DFT results

SiHF(ads) → SiH(ads) + F(ads) on HfSi(210) (Si termination, b < c < a setting) by harmonic transition-state theory on RPBE//rev-vdW-DF2 => log10 of the forward rate constant in s⁻¹ (200 °C) 11.8, log10 of the forward rate constant in s⁻¹ (300 °C) 12.0, log10 of the forward rate constant in s⁻¹ (400 °C) 12.1, log10 of the backward rate constant in s⁻¹ (300 °C, per site at unit coverages) 9.1
reaction Al(N(CH3)2)(acac)* → Al(acac)* + N(CH3)2* on Al-terminated NiAl(100), acac: acetylacetonate by harmonic transition-state theory on rev-vdW-DF2 (remark: this method missed its lab check on barriers) => log10 of the forward rate constant in s⁻¹ (200 °C) 3.7, log10 of the forward rate constant in s⁻¹ (300 °C) 5.3, log10 of the forward rate constant in s⁻¹ (400 °C) 6.3, log10 of the backward rate constant in s⁻¹ (300 °C, per site at unit coverages) 7.8
*BH2N(C(CH3)(NCH3))(CH3) → *Me-amd + *BH2 over Ru(0001), Me-amd: N,N'-dimethylacetamidinate by harmonic transition-state theory on optB88-vdW//rev-vdW-DF2 (remark: the same calculation in rev-vdW-DF2 missed its lab check on barriers; a lower, chelated state may have been missed) => log10 of the forward rate constant in s⁻¹ (200 °C) 5.1, log10 of the forward rate constant in s⁻¹ (300 °C) 6.7, log10 of the forward rate constant in s⁻¹ (400 °C) 7.8
loss of one H from AlH2(N(CH3)2)* to form AlH(N(CH3)2)* and H* on Al-terminated Ni2Al3(10-11) by harmonic transition-state theory on RPBE//rev-vdW-DF2 => log10 of the forward rate constant in s⁻¹ (200 °C) 7.9, log10 of the forward rate constant in s⁻¹ (300 °C) 8.9, log10 of the forward rate constant in s⁻¹ (400 °C) 9.5, log10 of the backward rate constant in s⁻¹ (300 °C, per site at unit coverages) 9.0, log10 of the reaction probability per collision from the gas (300 °C) 0.0
reaction Zr(C2H5)Cp2Cl* → ZrCp2Cl* + C2H5* on Al-terminated D023-ZrAl3(110) by harmonic transition-state theory on RPBE//rev-vdW-DF2 => log10 of the forward rate constant in s⁻¹ (200 °C) 3.8, log10 of the forward rate constant in s⁻¹ (300 °C) 5.3, log10 of the forward rate constant in s⁻¹ (400 °C) 6.3, log10 of the backward rate constant in s⁻¹ (300 °C, per site at unit coverages) 0.7
reaction Rh(acac)3* + O* → Rh(CH3C(O)CHC(CH2)O)(acac)2* + OH* on Rh(211) precovered with 5.6 O per nm², 1.78 nm² cell, acac: acetylacetonate by harmonic transition-state theory on rev-vdW-DF2 (remark: this method missed its lab check on clean surfaces' barriers; the layer rearranges into a higher form than its reference, and a lower one may exist; may be too fast, as any rise to the separated fragments isn't counted) => log10 of the forward rate constant in s⁻¹ (200 °C, per site at unit coverages) 1.1, log10 of the forward rate constant in s⁻¹ (300 °C, per site at unit coverages) 3.0, log10 of the forward rate constant in s⁻¹ (400 °C, per site at unit coverages) 4.4
SiH3CH3(ads) → SiH2CH3(ads) + H(ads) on Si-terminated CoSi2(111), CO-precovered at 3.6 nm⁻², periodic surface cell of 1.12 square nanometres by harmonic transition-state theory on RPBE//rev-vdW-DF2 (remark: the reactant is unbound in this method, so this means little) => log10 of the forward rate constant in s⁻¹ (200 °C) 5.3, log10 of the forward rate constant in s⁻¹ (300 °C) 6.5, log10 of the forward rate constant in s⁻¹ (400 °C) 7.4
dissociation of adsorbed SiH3CH3 into adsorbed CH3 and SiH3 on the Si-terminated (112) surface of tetragonal MoSi2 carrying 9.7 CO per nm², periodic surface cell of 1.24 square nanometres by harmonic transition-state theory on optB88-vdW//rev-vdW-DF2 (remark: the same calculation in rev-vdW-DF2 missed its lab check on clean surfaces' barriers; the surface itself rearranges; the layer rearranges into a lower form than its reference; an adsorbed state may be short-lived; the layer has a lower arrangement that the search missed; the barrier may be too high, as the path starts above the reactants' lowest state; counts from the reactant's rearranged layer; the top may be too high, as its layer is in a higher form than the reactant's; may include a further rebuilding of the surface; only an estimate, as no saddle converged) => log10 of the forward rate constant in s⁻¹ (200 °C) -14.2, log10 of the forward rate constant in s⁻¹ (300 °C) -9.7, log10 of the forward rate constant in s⁻¹ (400 °C) -6.5
surface reaction Mo(NH2)(PF3)5(ads) → Mo(NH2)(PF3)4(ads) + PF3(ads) on Mo/N-terminated β-Mo2N(001) by harmonic transition-state theory on optB88-vdW//rev-vdW-DF2 (remark: the same calculation in rev-vdW-DF2 missed its lab check on barriers) => log10 of the forward rate constant in s⁻¹ (200 °C) 5.4, log10 of the forward rate constant in s⁻¹ (300 °C) 6.7, log10 of the forward rate constant in s⁻¹ (400 °C) 7.6, log10 of the backward rate constant in s⁻¹ (300 °C, per site at unit coverages) -13.4
SiBr3I(ads) → SiBr3(ads) + I(ads) on Si-terminated Mo5Si3(110) by harmonic transition-state theory on RPBE//rev-vdW-DF2 (remark: DFT didn't follow the whole path; the reactant is unbound in this method, so this means little) => log10 of the forward rate constant in s⁻¹ (200 °C) 10.5, log10 of the forward rate constant in s⁻¹ (300 °C) 10.9, log10 of the forward rate constant in s⁻¹ (400 °C) 11.1
reaction CpH* → cyclo[CCH2CHCHCH]* + H* on Hf/N-terminated HfN(100) by harmonic transition-state theory on rev-vdW-DF2 (remark: this method missed its lab check on barriers) => log10 of the forward rate constant in s⁻¹ (200 °C) -2.3, log10 of the forward rate constant in s⁻¹ (300 °C) 0.6, log10 of the forward rate constant in s⁻¹ (400 °C) 2.7, log10 of the backward rate constant in s⁻¹ (300 °C, per site at unit coverages) 5.4, log10 of the reaction probability per collision from the gas (300 °C) -2.2
NiCl2* → NiCl* + Cl* on Si-precovered Ni/Si-terminated NiSi(111) (2.6 Si/nm²), periodic surface cell of 1.16 square nanometres by harmonic transition-state theory on RPBE//rev-vdW-DF2 (remark: it may split as it lands) => log10 of the forward rate constant in s⁻¹ (200 °C) 9.9, log10 of the forward rate constant in s⁻¹ (300 °C) 10.4, log10 of the forward rate constant in s⁻¹ (400 °C) 10.7
elementary step CH2CCH* → CHCCH* + H* at the Al/Ru-terminated (110) surface of RuAl by harmonic transition-state theory on optB88-vdW//rev-vdW-DF2 (remark: the same calculation in rev-vdW-DF2 missed its lab check on barriers) => log10 of the forward rate constant in s⁻¹ (200 °C) 5.9, log10 of the forward rate constant in s⁻¹ (300 °C) 7.1, log10 of the forward rate constant in s⁻¹ (400 °C) 8.0, log10 of the backward rate constant in s⁻¹ (300 °C, per site at unit coverages) 8.1
the reaction MoCl* → Mo* + Cl* on Si-terminated Mo3Si(110) precovered with 5.9 Si per nm², 1.35 nm² cell by harmonic transition-state theory on rev-vdW-DF2 (remark: this method missed its lab check on clean surfaces' barriers; the surface itself rearranges) => log10 of the forward rate constant in s⁻¹ (200 °C) 7.6, log10 of the forward rate constant in s⁻¹ (300 °C) 8.5, log10 of the forward rate constant in s⁻¹ (400 °C) 9.2
the reaction AlHCl2* → AlHCl* + Cl* on Al/Cu-terminated θ-CuAl2(101) by harmonic transition-state theory on r²SCAN+rVV10//rev-vdW-DF2 (remark: the same calculation in rev-vdW-DF2 missed its lab check on barriers) => log10 of the forward rate constant in s⁻¹ (200 °C) 12.8, log10 of the forward rate constant in s⁻¹ (300 °C) 12.9, log10 of the forward rate constant in s⁻¹ (400 °C) 13.0, log10 of the backward rate constant in s⁻¹ (300 °C, per site at unit coverages) 10.9, log10 of the reaction probability per collision from the gas (300 °C) 0.0
Ir(CH2CHCH2)(ads) → Ir(CH2CCH2)(ads) + H(ads) on Ir(111) at a N precoverage of 5.8 nm⁻², periodic surface cell of 1.03 square nanometres by harmonic transition-state theory on r²SCAN+rVV10//rev-vdW-DF2 (remark: the same calculation in rev-vdW-DF2 missed its lab check on clean surfaces' barriers; the barrier may be too low, as DFT didn't follow the whole path; DFT didn't follow the whole path) => log10 of the forward rate constant in s⁻¹ (200 °C) -2.6, log10 of the forward rate constant in s⁻¹ (300 °C) 0.3, log10 of the forward rate constant in s⁻¹ (400 °C) 2.4, log10 of the backward rate constant in s⁻¹ (300 °C, per site at unit coverages) 8.6
reaction Ti(C6H6)2* → Ti(cyclo[CCHCHCHCHCH])(C6H6)* + H* on Si-terminated C54-TiSi2(111) precovered with 7.7 CH3 per nm², periodic surface cell of 1.82 square nanometres by harmonic transition-state theory on r²SCAN+rVV10//rev-vdW-DF2 (remark: the same calculation in rev-vdW-DF2 missed its lab check on clean surfaces' barriers; the surface itself rearranges; the layer rearranges into a higher form than its reference, and a lower one may exist; the barrier may be too low, as DFT didn't follow the whole path; may be too fast, as any rise to the separated fragments isn't counted) => log10 of the forward rate constant in s⁻¹ (200 °C) -12.9, log10 of the forward rate constant in s⁻¹ (300 °C) -8.7, log10 of the forward rate constant in s⁻¹ (400 °C) -5.8, log10 of the reaction probability per collision from the gas (300 °C, if the layer doesn't block it) -20.6
reaction Ta((CH3)3CN)(N(CH3)2)N* → Ta((CH3)3CN)N* + N(CH3)2* on N-terminated ε-TaN(10-11) by harmonic transition-state theory on r²SCAN+rVV10//rev-vdW-DF2 (remark: the same calculation in rev-vdW-DF2 missed its lab check on barriers) => log10 of the forward rate constant in s⁻¹ (200 °C) 1.5, log10 of the forward rate constant in s⁻¹ (300 °C) 3.4, log10 of the forward rate constant in s⁻¹ (400 °C) 4.8, log10 of the backward rate constant in s⁻¹ (300 °C, per site at unit coverages) 5.3
elementary step Ti(CH3)* → Ti(CH2)* + H* at the Si/Ti-terminated (0001) surface of Ti5Si3 by harmonic transition-state theory on RPBE//rev-vdW-DF2 (remark: the program warned about an electronic state) => log10 of the forward rate constant in s⁻¹ (200 °C) 3.2, log10 of the forward rate constant in s⁻¹ (300 °C) 4.9, log10 of the forward rate constant in s⁻¹ (400 °C) 6.0, log10 of the backward rate constant in s⁻¹ (300 °C, per site at unit coverages) -0.8
CHOH(ads) → HCO(ads) + H(ads) on Al/Cu-terminated η2-CuAl(001) in the b < c < a axis setting by harmonic transition-state theory on rev-vdW-DF2 (remark: this method missed its lab check on barriers) => log10 of the forward rate constant in s⁻¹ (200 °C) 8.0, log10 of the forward rate constant in s⁻¹ (300 °C) 8.9, log10 of the forward rate constant in s⁻¹ (400 °C) 9.5, log10 of the backward rate constant in s⁻¹ (300 °C, per site at unit coverages) 2.6
reaction Mo(PhMe)2* → Mo(cyclo[C(CH2)CHCHCHCHCH])(PhMe)* + H* on Mo(110) precovered with 9.1 O per nm², periodic surface cell of 1.75 square nanometres by harmonic transition-state theory on r²SCAN+rVV10//rev-vdW-DF2 (remark: the same calculation in rev-vdW-DF2 missed its lab check on clean surfaces' barriers; includes a transfer of charge that depends on the cell, and is probably overstated; the barrier may be too high, as the path starts above the reactants' lowest state; the layer rearranges into a higher form than its reference, and a lower one may exist) => log10 of the forward rate constant in s⁻¹ (200 °C) 1.7, log10 of the forward rate constant in s⁻¹ (300 °C) 3.6, log10 of the forward rate constant in s⁻¹ (400 °C) 5.0
Co(CH2CHCH2)(CO)3* → Co(CO)3* + CH2CHCH2* step on a mixed Co/Si-terminated CoSi(100) slab carrying 5.1 co-adsorbed CH3 per nm², periodic surface cell of 1.56 square nanometres by harmonic transition-state theory on rev-vdW-DF2 (remark: this method missed its lab check on clean surfaces' barriers; the barrier may be too high, as the path starts above the reactants' lowest state; may be too fast, as any rise to the separated fragments isn't counted) => log10 of the forward rate constant in s⁻¹ (200 °C) -4.6, log10 of the forward rate constant in s⁻¹ (300 °C) -1.6, log10 of the forward rate constant in s⁻¹ (400 °C) 0.6, log10 of the reaction probability per collision from the gas (300 °C, if the layer doesn't block it) -10.6
reaction HMe-amd* → Me-amd* + H* on Co(0001), HMe-amd: N,N'-dimethylacetamidine, Me-amd: N,N'-dimethylacetamidinate by harmonic transition-state theory on RPBE//rev-vdW-DF2 (remark: the reactant is unbound in this method, so this means little) => log10 of the forward rate constant in s⁻¹ (200 °C) 12.8, log10 of the forward rate constant in s⁻¹ (300 °C) 13.1, log10 of the forward rate constant in s⁻¹ (400 °C) 13.1
decomposition of Si3H8* to SiH3SiH2SiH2* + H* over silicon-terminated tetragonal WSi2(112) with preadsorbed oxygen (12.9 atoms/nm²), periodic surface cell of 1.24 square nanometres by harmonic transition-state theory on optB88-vdW//rev-vdW-DF2 (remark: the same calculation in rev-vdW-DF2 missed its lab check on clean surfaces' barriers; the surface itself rearranges; it may split as it lands; may include a further rebuilding of the surface) => log10 of the forward rate constant in s⁻¹ (200 °C) -0.7, log10 of the forward rate constant in s⁻¹ (300 °C) 1.6, log10 of the forward rate constant in s⁻¹ (400 °C) 3.3